{"formula": "P4mm BaTiO3(001) slab between two LaO-terminated LaNiO3(001) electrodes held at the same potential", "case": "17 cation planes thick, ending in TiO2, cubic perovskite LaNiO3 strained to fit the film, abrupt single-domain model, planes counted from the interface that the polarization points away from", "xc": "r²SCAN+rVV10", "remark": "not checked against measurements", "out-of-plane polar offset Δz(cation–anion) at cation plane 1 [angstrom]": 0.10, "out-of-plane polar offset Δz(cation–anion) at cation plane 2 [angstrom]": 0.07, "out-of-plane polar offset Δz(cation–anion) at cation plane 3 [angstrom]": 0.08, "out-of-plane polar offset Δz(cation–anion) at cation plane 4 [angstrom]": 0.06, "out-of-plane polar offset Δz(cation–anion) at cation plane 5 [angstrom]": 0.08, "out-of-plane polar offset Δz(cation–anion) at cation plane 6 [angstrom]": 0.06}
{"formula": "aqueous-phase Si–N bond cleavage by H2O, aided by ethylenediamine, in the SiN_x model cluster Si(NH2)3-N(SiH3)2", "case": "associative attack at 1 molar etchant, with 3 more water molecules included explicitly", "xc": "LC-ωPBE-D3(BJ)/SMD//B3LYP-D4", "remark": "this method missed its lab check", "reactant-complex free energy at 25 °C, referenced to the free reactants [kJ mol⁻¹]": 17.5, "Gibbs free energy of the first transition state (Si-O bond formation and H transfer) relative to the separated reactants at 25 °C [kJ mol⁻¹]": 63.4, "free energy of intermediate 1 (adduct) at 25 °C with respect to the separated reactants [kJ mol⁻¹]": 57.7, "Gibbs free energy change from the isolated reactants to the second transition state (hydrogen transfer) at 25 °C [kJ mol⁻¹]": 61.9, "ΔG of the second intermediate vs. separated reactants (adduct, 25 °C) [kJ mol⁻¹]": 1.2, "Gibbs energy ΔG of the Si–N bond-breaking transition state TS3 at 25 °C referenced to infinitely separated reactants [kJ mol⁻¹]": 79.3}
{"formula": "an O vacancy holding one H in amorphous InGaZnO4 of low density (4.75 g/cm³)", "case": "mean over sites, Fermi level at the conduction band minimum, against ½O2 and ½H2", "xc": "DD-PBE0", "remark": "a learned potential made the glass; not checked against measurements; some of its traps are shallow in r2SCAN, and may ionise in a larger cell", "formation energy at charge -1 [eV]": 3.54}
{"formula": "C2H2 adsorbed on the Ru(10-15) surface", "xc": "detailed balance with unit sticking on r²SCAN+rVV10//rev-vdW-DF2", "remark": "the same calculation in rev-vdW-DF2 missed its lab check on binding energies", "lg(k_des/s⁻¹) at T = 200 °C": -22.1, "lg(k_des/s⁻¹) at T = 300 °C": -15.3, "lg(k_des/s⁻¹) at T = 400 °C": -10.6}
{"formula": "HfI4 on the bare p(2×2)-reconstructed Si(100) surface with buckled dimers", "case": "molecular adsorption, coverage 0.85 nm⁻²", "xc": "r²SCAN+rVV10", "slab deformation energy [eV]": 0.92, "E_def(adsorbate) [eV]": 3.39, "adsorbate-surface interaction energy relative to the deformed fragments [eV]": -6.58, "change in nonlocal dispersion energy on adsorption [eV]": -0.58, "adsorption ΔZPE [eV]": 0.01, "highest adsorbate harmonic frequency [cm^-1]": 179}
{"formula": "In2O3 in the amorphous phase", "case": "O atom (bonded to 4 In at 2.15 to 2.30 Å), undefected host, quenched structure no. 1", "xc": "HSE06 on r²SCAN geometries", "remark": "such values missed their lab check; a learned potential made the glass", "¹⁷O quadrupole coupling constant (C_Q) [MHz]": 2.92}
{"formula": "Ta3N5", "sg": "Cmcm", "case": "substitutional As impurity at the Ta site (AsTa), site 8f (6 × N, mean bond length 2.09 Å)", "xc": "G₀W₀@r²SCAN + r²SCAN relaxation energies", "remark": "a lower state may be missing; a charge may not be stable; not converged with the cell's size; not checked against measurements", "(2−/0) transition level above the valence band [eV]": 1.69}
{"formula": "amorphous Al2O3 with 7.2 OH per nm²", "case": "reaction [C2H3O2]* + MoOCl4 → Cl* + [C2H3O2]MoOCl3* at a full inhibitor layer of acetic acid (bound by AcOH + OH* → C2H3O2* + H2O; 5.4 per nm²), 1.11 nm² cell, gas at 10 Pa", "xc": "transition-state theory on optB88-vdW//r²SCAN+rVV10", "remark": "not checked against measurements; an unconfirmed saddle; one patch of a glass that a learned potential made; other bonds change too; the reference layer relaxed to a lower form; the slab has a lower form; with estimated vibrations", "Arrhenius activation energy of the reaction from the adsorbed state at 400 °C [eV]": 2.09, "log10 of the surface reaction rate constant relative to the adsorbed state, k in s⁻¹, T = 400 °C": -2.4, "log10 of the rate constant of the reverse reaction in s⁻¹ at 400 °C": 7.6, "log10 of the forward turnover frequency in s⁻¹ at 400 °C, neglecting the reverse reaction": -8.8}
{"formula": "gaseous RuI4", "case": "name: ruthenium tetraiodide", "xc": "r²SCAN-D4//ωB97X-D3(BJ)", "remark": "not checked against measurements", "vertical ionization potential [eV]": 7.88, "adiabatic ionisation potential (AIP) [eV]": 7.99}
{"formula": "gas-phase reaction GeH4 + HF → GeH3F + H2", "xc": "transition-state theory on ωB97M(2)//PBE0-D3(BJ)", "remark": "not checked against measurements; a structure keeps a stray imaginary mode; the barrier from the reactants' complex may be much higher", "log10(k′/s⁻¹), with k′ the pseudo-first-order rate constant at 100 Pa co-reactant and 200 °C": -14.2, "log10(k′/s⁻¹), with k′ the pseudo-first-order rate constant at 100 Pa co-reactant and 300 °C": -10.9, "log10(k′/s⁻¹), with k′ the pseudo-first-order rate constant at 100 Pa co-reactant and 400 °C": -8.6}
{"formula": "alpha-quartz SiO2", "sg": "P3_221", "case": "substitutional C impurity at the Si site complexed with a substitutional Al impurity at the Si site (CSi–AlSi), charge +1, spin 1, about C1 symmetry, nucleus: Si with 4 O at 1.60 to 1.66 Å, 1.66 Å from the atom with the most spin", "xc": "DD-PBE0 on HSE06 geometries", "remark": "the isotropic part lacks core polarization", "isotropic ²⁹Si hyperfine parameter A_iso [MHz]": 19.5, "²⁹Si dipolar hyperfine coupling T (A∥ = a_iso + 2T) [MHz]": -0.33}
{"formula": "SiC", "sg": "P6_3mc", "case": "4H, relaxed (pure) shear in the (11-22)[11-2-3] system", "xc": "DFT (PBEsol)", "shear stress (true) at 21% applied shear strain [GPa]": 40.6, "shear stress (true) at 24.5% applied shear strain [GPa]": 46.3, "shear stress (true) at 28% applied shear strain [GPa]": 50.9, "shear stress (true) at 28.9% applied shear strain [GPa]": 51.4, "shear stress (true) at 29.8% applied shear strain [GPa]": 51.7, "shear stress (true) at 30.6% applied shear strain [GPa]": 50.6}